Calculations on the reaction MoOCl4 → MoOCl3* + Cl* on amorphous HfO₂ with 6.7 OH/nm² (1.19 nm² cell) with rev-vdW-DF2//r²SCAN+rVV10 (remark: not checked against measurements; one patch of a glass that a learned potential made; other bonds change too) yield a reaction energy with the products still adsorbed and the surface annealed, referenced to the separated reactants of -2.01 eV.
With transition-state theory on rev-vdW-DF2//r²SCAN+rVV10, we obtain for dicarbonyl(cyclopentadienyl)cobalt adsorbed on a full inhibitor layer of acetic acid (bound by AcOH → C2H3O2* + ½ H2; 7.6 per nm²) on bare Ru(0001) (1.57 nm² cell, gas at 10 Pa) (remark: not checked against measurements; with estimated vibrations) a log₁₀ of the equilibrium fractional surface coverage of the undissociated molecule at 250 °C, reactions excluded of -10.4.
Calculations on the reaction Ru(tmm)(CO)3 → Ru(tmm)(CO)2* + CO (Ru(tmm)(CO)3 = tricarbonyl(trimethylenemethane)ruthenium) on β-Si₃N₄(0001) surface with 6.0 Cl atoms and 6.0 NH groups per nm² (1.50 nm² cell) with ωB97M-V//r²SCAN+rVV10 (remark: not checked against measurements) yield an energy of the adsorbed products relative to the separated reactants of 0.90 eV, an energy of the separated products relative to the separated reactants of 1.02 eV and a by-product desorption energy of 0.11 eV.
Calculations on the reaction C8H18O3P* + H2O → OctPO3H2 + OH* at a full inhibitor layer of octylphosphonic acid (bound by OctPO3H2 + OH* → PC8H18O3* + H2O; 4.1 per nm²) on amorphous SiO₂ with 4.1 OH/nm² (1.45 nm² cell) with ωB97M-V//r²SCAN+rVV10 (remark: r2SCAN+rVV10 missed its lab check on layers' densities and losses; one patch of a glass that a learned potential made; the reference surface relaxed to a lower form; the slab has a lower form) yield an energy of the adsorbed products relative to the separated reactants of -0.30 eV, an energy of the separated products relative to the separated reactants of 1.33 eV and a by-product desorption energy of 1.64 eV.